DFT results

compound; symmetry; case; method; result
beta-molybdenum digermanide; -; (110) facet, 11.8 Å thick layer; PBE; "⟨dNN⟩ 2.619 Å; height difference between the highest and lowest nuclei in the film 9.559 Å; shortest interatomic contact 2.569 Å"
scheelite-type sodium perrhenate; -; (001) facet, 11.5 Å thick layer; r2SCAN; "⟨dNN⟩ 1.865 Å; height difference between the highest and lowest nuclei in the film 10.76 Å; shortest interatomic contact 1.731 Å"
monoclinic Nb-W-Mo compound Nb2W3Mo2; C2/m, No. 12; (001) facet, 14.0 Å thick layer; LDA; "⟨dNN⟩ 2.637 Å; height difference between the highest and lowest nuclei in the film 12.60 Å; shortest interatomic contact 2.496 Å"
Ga2NAs; -; (11-20) film, ca. 7 Å thick, in the ordered crystal's own setting, outermost As sites occupied by Sb; PBEsol; "⟨dNN⟩ 2.053 Å; thickness d from the bottommost to the topmost atom 7.178 Å; separation between a replacement atom and the closest atom in the rest of the thin film 2.565 Å"
trigonal magnesium phosphide (Mg3P2); P-3m1, No. 164; (11-20) facet, 8.3 Å thick layer; PBEsol; "⟨dNN⟩ 2.544 Å; height difference between the highest and lowest nuclei in the film 6.385 Å; shortest interatomic contact 2.502 Å"
monoclinic niobium cobalt telluride NbCoTe2; P2_1/c, No. 14; sheet, 2L; PBE+D3(BJ); "⟨dNN⟩ 2.535 Å; thickness d from the bottommost to the topmost atom 11.82 Å; avg. interlayer spacing 7.117 Å"
Sn3GeTeS3Se4; -; sheet; PBEsol; "⟨dNN⟩ 2.574 Å; thickness d from the bottommost to the topmost atom 3.424 Å; a 7.439 Å; b-axis length 12.89 Å; average distance from S to its 3 nearest neighbors 2.564 Å; average distance from Te to its 3 nearest neighbors 2.840 Å"
orthorhombic ordered W0.5Mo1.5N; Imm2, No. 44; (100) facet, 6.3 Å thick layer; PBE; "⟨dNN⟩ 2.080 Å; height difference between the highest and lowest nuclei in the film 4.519 Å; shortest interatomic contact 1.989 Å"
WSiGe; P3212; (0001) surface, 8.9 Å film; PBEsol; "⟨dNN⟩ 2.499 Å; height difference between the highest and lowest nuclei in the film 7.115 Å; shortest interatomic contact 2.416 Å"
beta-Sn; I41/amd; (110) surface, 8.2 Å film; PBEsol; "⟨dNN⟩ 2.981 Å; height difference between the highest and lowest nuclei in the film 6.224 Å; shortest interatomic contact 2.981 Å"
SnBi; -; (001) film, about 10 Å thick, with Al for the outermost Sn; PBEsol; "⟨dNN⟩ 2.917 Å; thickness d from the bottommost to the topmost atom 6.992 Å; separation between a replacement atom and the closest atom in the rest of the thin film 2.876 Å"
monoclinic chromium vanadium telluride Cr2VTe4; C2/m, No. 12; (001) facet, 6.1 Å thick layer; PBE; "⟨dNN⟩ 2.561 Å; height difference between the highest and lowest nuclei in the film 4.866 Å; shortest interatomic contact 2.513 Å"
tetragonal potassium nickel selenide KNi2Se2; I4/mmm, No. 139; (100) facet, 3.9 Å thick layer; PBEsol; "⟨dNN⟩ 2.441 Å; height difference between the highest and lowest nuclei in the film 3.032 Å; shortest interatomic contact 2.226 Å"
B19 MoIr; -; (100) facet, 11.1 Å thick layer; PBE; "⟨dNN⟩ 2.666 Å; height difference between the highest and lowest nuclei in the film 8.789 Å; shortest interatomic contact 2.643 Å"
orthorhombic CsNa2BO3; Pmmn, No. 59; (100) facet, 14.7 Å thick layer; PBE; "⟨dNN⟩ 1.897 Å; height difference between the highest and lowest nuclei in the film 13.61 Å; shortest interatomic contact 1.378 Å"
L10 MgIn; -; (110) facet, 18.3 Å thick layer; PBEsol; "⟨dNN⟩ 3.147 Å; height difference between the highest and lowest nuclei in the film 16.06 Å; shortest interatomic contact 3.147 Å"
tetragonal lithium zinc thiophosphate (LiZnPS4); I-4, No. 82; (100) facet, 8.6 Å thick layer; PBEsol; "⟨dNN⟩ 2.119 Å; height difference between the highest and lowest nuclei in the film 8.362 Å; shortest interatomic contact 1.972 Å"
tetragonal BaIn2SiGe; I4mm, No. 107; (100) facet, 6.9 Å thick layer; PBEsol; "⟨dNN⟩ 2.869 Å; height difference between the highest and lowest nuclei in the film 5.113 Å; shortest interatomic contact 2.437 Å"
tetragonal PbSbO2Br; I4mm, No. 107; (100) facet, 5.9 Å thick layer; PBE; "⟨dNN⟩ 2.359 Å; height difference between the highest and lowest nuclei in the film 4.203 Å; shortest interatomic contact 1.990 Å"
trigonal Co-Ni compound Co2Ni; P-3m1, No. 164; (0001) facet, 18.0 Å thick layer; PBEsol; "⟨dNN⟩ 2.424 Å; height difference between the highest and lowest nuclei in the film 15.99 Å; shortest interatomic contact 2.417 Å"
orthorhombic hafnium cobalt palladium germanide Hf3CoPd2Ge3; Amm2, No. 38; (010) facet, 5.9 Å thick layer; PBE; "⟨dNN⟩ 2.610 Å; height difference between the highest and lowest nuclei in the film 4.346 Å; shortest interatomic contact 2.536 Å"
rock-salt magnesium selenide; Fm-3m, No. 225; (110) facet, 9.7 Å thick layer; PBE; "⟨dNN⟩ 2.656 Å; height difference between the highest and lowest nuclei in the film 7.917 Å; shortest interatomic contact 2.583 Å"
hexagonal niobium monocarbide (NbC); P6_3/mmc, No. 194; (0001) facet, 4.4 Å thick layer; PBE; "⟨dNN⟩ 2.149 Å; height difference between the highest and lowest nuclei in the film 2.331 Å; shortest interatomic contact 2.149 Å"
LuGaO3; R3c; (11-20) surface, 10.8 Å film; r2SCAN; "⟨dNN⟩ 1.943 Å; height difference between the highest and lowest nuclei in the film 9.771 Å; shortest interatomic contact 1.818 Å"